DFT results

intermetallic YScAgCu (P4mm, no. 99), (110) surface, 11.9 Å film; vdW-DF-cx; calculated energy gap 0.00 eV
barium lead aluminum sulfide (BaPbAl4S8) (P422, no. 89); PBEsol; calculated energy gap 3.10 eV
MnWIr6 (P-6m2); HSEsol (remark: not the ground state); calculated energy gap 0.00 eV
Pb3ZnSTe2Se (Pm, no. 6); LDA; calculated energy gap 0.35 eV
calcium aluminum fluoride (Ca2AlF8), (100) film, about 13 Å thick (on the ordered crystal's own axes), with Ba for the outermost Ca; HISS; calculated energy gap 0.00 eV
SnSTe (P2_1/m, no. 11); r2SCAN+rVV10; calculated energy gap 0.00 eV
intermetallic Pt6CuAgZn (Fmm2, no. 42); LDA; calculated energy gap 0.00 eV
Li3AcAsP (C2/m, no. 12); PBEsol; calculated energy gap 0.55 eV